Calculated properties

Al substituting for Si at the coincidence interface of Pnma NiSi(010) with two sheets of graphene, substituting for Si 3.4 Å from the interface plane, one solute atom per 1.13 nm², matched at 4:21 surface cells, rotated by 12.6°, graphene strained by 2.4% and 1% | r2SCAN+rVV10 (remark: not checked against measurements; an idealized interface, with no sites tried inside the graphene) | solute segregation energy, referenced to a substitutional site in bulk NiSi (negative values favour segregation): -0.12 eV
B substituting for Si at the coincidence interface of Pnma NiSi(010) with Ta-terminated WC-type TaN(0001), substituting on the most open Si site, one solute atom per 1.42 nm², matched at 5:19 surface cells, rotated by 7.4°, TaN strained by 3.5% and -3% | r2SCAN meta-GGA (remark: not checked against measurements; an idealized interface, with no sites tried inside the TaN) | solute segregation energy, referenced to a substitutional site in bulk NiSi (negative values favour segregation): -0.14 eV
NiSi (MnP-type), (011) twin boundary, Co on Ni site, 1 solute atom per 0.66 nm² | r2SCAN meta-GGA (remark: not checked against measurements) | minimum segregation energy over all sites, relative to a substitutional site in bulk NiSi (negative if bound): -0.02 eV